Computed values

Q: What does r2SCAN give for Co4Pd3 [C2/m] (no spin) (remark: doubtful: it includes the strain energy of another functional's geometry)?
A: The energy relative to the ferromagnetic start is 716.3 meV per Co atom.

In experiments on GaTe (C2/m), the hole mass is 1.34 m_e (monoclinic).
Task: estimate the PBEsol+D3(BJ) result for α-GaTe.
Answer: hole mass (harmonic mean over directions) 0.215 m_e

Task: estimate the r2SCAN result for monoclinic Y2CuAgSe4 [Pm].
Answer: volume 25 Å³ per atom

Q: What does BLYP give for Pt3Ni3Ge4 [Cm] (at 5 GPa)?
A: The density of states within about 0.2 eV of the Fermi level is 0.418 states/eV per atom.